Ta2Ga (I4/mmm) by LAK => V/N 18 Å^3/atom
Rb2K2CdP2 (R-3m) by GGA-PBEsol => V/N 37 Å^3/atom
Si2H4O2SSe (Pc) by r²SCAN+D3(BJ) => V/N 14 Å^3/atom
IrC6N6H3 (P-31m) by HSE => V/N 14 Å^3/atom